Simulation summary

Ba2BeCl6 in Fm-3m by DFT-LDA → TDDFT absorption depth at 30.4 nm 85.5 nm, TDDFT absorption depth at 58.4 nm 6.1 nm, R(30.4 nm) from TDDFT 0.66 %, R(58.4 nm) from TDDFT 23.8 %, ratio of the absorption depth at 30.4 nm to that at 58.4 nm 14.0
CsAlO2 in Fd-3m by DFT (r2SCAN) → TDDFT absorption depth at 30.4 nm 29.7 nm, TDDFT absorption depth at 58.4 nm 9.3 nm, R(30.4 nm) from TDDFT 0.66 %, R(58.4 nm) from TDDFT 17.1 %
AlCl6KRb2 in Fm-3m by DFT-LDA → TDDFT absorption depth at 30.4 nm 83.1 nm, TDDFT absorption depth at 58.4 nm 9.7 nm, R(30.4 nm) from TDDFT 0.49 %, R(58.4 nm) from TDDFT 8.8 %, ratio of the absorption depth at 30.4 nm to that at 58.4 nm 8.6
NpB2C in R-3m by DFT-LDA → TDDFT absorption depth at 30.4 nm 20.0 nm, TDDFT absorption depth at 58.4 nm 9.6 nm, R(30.4 nm) from TDDFT 2.11 %, R(58.4 nm) from TDDFT 9.6 %
Re4Tc in R-3m by DFT-LDA → TDDFT absorption depth at 30.4 nm 27.2 nm, R(30.4 nm) from TDDFT 0.20 %, R(58.4 nm) from TDDFT 47.2 %
B5Pt4Tc3 in P-6m2 by DFT-LDA → TDDFT absorption depth at 30.4 nm 11.8 nm, TDDFT absorption depth at 58.4 nm 4.7 nm, R(30.4 nm) from TDDFT 1.54 %, R(58.4 nm) from TDDFT 34.6 %
BeLi2S4Si in I-4 by DFT-LDA → TDDFT absorption depth at 30.4 nm 375.7 nm, TDDFT absorption depth at 58.4 nm 21.7 nm, R(30.4 nm) from TDDFT 0.20 %, R(58.4 nm) from TDDFT 8.7 %, ratio of the absorption depth at 30.4 nm to that at 58.4 nm 17.3
AlC2W in P-6m2 by DFT (r2SCAN) → TDDFT absorption depth at 30.4 nm 39.7 nm, TDDFT absorption depth at 58.4 nm 6.3 nm, R(30.4 nm) from TDDFT 0.39 %, R(58.4 nm) from TDDFT 39.1 %
AlEuGdO4 in I4mm by DFT-LDA → TDDFT absorption depth at 30.4 nm 13.8 nm, TDDFT absorption depth at 58.4 nm 8.8 nm, R(30.4 nm) from TDDFT 2.78 %, R(58.4 nm) from TDDFT 6.6 %
BBeW2 in Amm2 by DFT-LDA → TDDFT absorption depth at 30.4 nm 17.2 nm, TDDFT absorption depth at 58.4 nm 6.1 nm, R(30.4 nm) from TDDFT 0.53 %, R(58.4 nm) from TDDFT 44.7 %
Li2MgS2 in P-3m1 by DFT-LDA → TDDFT absorption depth at 30.4 nm 691.4 nm, TDDFT absorption depth at 58.4 nm 28.4 nm, R(30.4 nm) from TDDFT 0.10 %, R(58.4 nm) from TDDFT 5.1 %, ratio of the absorption depth at 30.4 nm to that at 58.4 nm 24.3
RhSi2Tc in Fm-3m by DFT-LDA → TDDFT absorption depth at 30.4 nm 16.8 nm, TDDFT absorption depth at 58.4 nm 7.8 nm, R(30.4 nm) from TDDFT 0.94 %, R(58.4 nm) from TDDFT 30.0 %
wurtzite aluminium nitride by DFT-LDA → TDDFT absorption depth at 30.4 nm 37.2 nm, TDDFT absorption depth at 58.4 nm 13.8 nm, R(30.4 nm) from TDDFT 0.75 %, R(58.4 nm) from TDDFT 20.4 %
rhombohedral lithium metaniobate in R3c by DFT (r2SCAN) → TDDFT absorption depth at 30.4 nm 12.1 nm, TDDFT absorption depth at 58.4 nm 8.4 nm, R(30.4 nm) from TDDFT 1.2 %, R(58.4 nm) from TDDFT 7.8 %
KLaS4 in P4/nbm by DFT-LDA → TDDFT absorption depth at 30.4 nm 72.2 nm, TDDFT absorption depth at 58.4 nm 12.2 nm, R(30.4 nm) from TDDFT 0.61 %, R(58.4 nm) from TDDFT 5.8 %, ratio of the absorption depth at 30.4 nm to that at 58.4 nm 5.9
Cs2WCl6 in I4/mmm by DFT-LDA → TDDFT absorption depth at 30.4 nm 75.4 nm, TDDFT absorption depth at 58.4 nm 10.1 nm, R(30.4 nm) from TDDFT 0.28 %, R(58.4 nm) from TDDFT 12.7 %, ratio of the absorption depth at 30.4 nm to that at 58.4 nm 7.4
LiH4Cl5 in I-4 by DFT-LDA → TDDFT absorption depth at 30.4 nm 368.7 nm, TDDFT absorption depth at 58.4 nm 13.1 nm, R(30.4 nm) from TDDFT 0.23 %, R(58.4 nm) from TDDFT 6.3 %, ratio of the absorption depth at 30.4 nm to that at 58.4 nm 28.2
VRu3B8 in Pmm2 by DFT-LDA → TDDFT absorption depth at 30.4 nm 25.0 nm, TDDFT absorption depth at 58.4 nm 6.1 nm, R(30.4 nm) from TDDFT 1.03 %, R(58.4 nm) from TDDFT 33.0 %
K2TcCl6 in Fm-3m by DFT-LDA → TDDFT absorption depth at 30.4 nm 52.0 nm, TDDFT absorption depth at 58.4 nm 9.6 nm, R(30.4 nm) from TDDFT 0.47 %, R(58.4 nm) from TDDFT 8.0 %, ratio of the absorption depth at 30.4 nm to that at 58.4 nm 5.4
AlRu2Sc in P4/mmm by DFT (r2SCAN) → TDDFT absorption depth at 30.4 nm 13.4 nm, TDDFT absorption depth at 58.4 nm 8.5 nm, R(30.4 nm) from TDDFT 1.59 %, R(58.4 nm) from TDDFT 14.4 %
cotunnite-type strontium dichloride by DFT-LDA → TDDFT absorption depth at 30.4 nm 45.3 nm, TDDFT absorption depth at 58.4 nm 10.9 nm, R(30.4 nm) from TDDFT 0.83 %, R(58.4 nm) from TDDFT 5.3 %, ratio of the absorption depth at 30.4 nm to that at 58.4 nm 4.1
Li2CrCl6 in P-31m by DFT-LDA → TDDFT absorption depth at 30.4 nm 201.6 nm, TDDFT absorption depth at 58.4 nm 9.0 nm, R(30.4 nm) from TDDFT 0.33 %, R(58.4 nm) from TDDFT 12.2 %, ratio of the absorption depth at 30.4 nm to that at 58.4 nm 22.5
ε-titanium(II) hydride in I4/mmm by DFT (r2SCAN) → TDDFT absorption depth at 30.4 nm 9.9 nm, TDDFT absorption depth at 58.4 nm 14.4 nm, R(30.4 nm) from TDDFT 1.47 %, R(58.4 nm) from TDDFT 19.3 %
BaCsH3 in P4/mbm by DFT-LDA → TDDFT absorption depth at 30.4 nm 110.1 nm, TDDFT absorption depth at 58.4 nm 15.1 nm, R(30.4 nm) from TDDFT 0.28 %, R(58.4 nm) from TDDFT 4.0 %, ratio of the absorption depth at 30.4 nm to that at 58.4 nm 7.3